Calculated properties

DFT (PBE) run on cobalt platinum palladium silicide (CoPtPd2Si4) (Pm, #6), +1.5% uniaxial deformation along [001] finished: longest Pd–neighbour distance in the first coordination sphere = 2.914 Å, mean lateral strain ε_lat = -0.521 %
HSE06@PBE run on AlBO3 (R-3c), on the lattice of GaBO3 finished: calculated minimum direct band gap = 6.943 eV
PET-MAD-S 1.6 (machine-learned potential) run on ordered PbS0.5Se0.5, free-standing 2D crystal finished: in-plane ⟨Y_2D⟩ = 31.50 N/m
DFT (PBEsol) run on Au3NbS2Te2 (Cmm2, #35) finished: DOS near E_F (about ±0.2 eV) = 0.277 states/eV per atom